Calculated properties

RPBE gives nitrogen displaced off-center from the palladium lattice site in PdSi (palladium monosilicide) (space group Pnma) (remark: not checked against measurements) a formation energy above that of the most favorable N site, at the Pd-rich extreme where the formation energy of a native defect falls to zero of 0.00 eV, a formation energy above that of the most favorable N site, at the Si-rich extreme where the formation energy of a native defect falls to zero of 0.00 eV and a relative formation energy of N (most stable site = 0) at chemical potentials midway between the two limits of 0.00 eV. PBEsol gives interstitial N in Al2Lu (space group Fd-3m) (remark: not checked against measurements) a formation energy above that of the most favorable N site, at the Al-rich extreme where the formation energy of a native defect falls to zero of 0.00 eV, a formation energy above that of the most favorable N site, at the Lu-rich extreme where the formation energy of a native defect falls to zero of 0.00 eV and a relative formation energy of N (most stable site = 0) at chemical potentials midway between the two limits of 0.00 eV.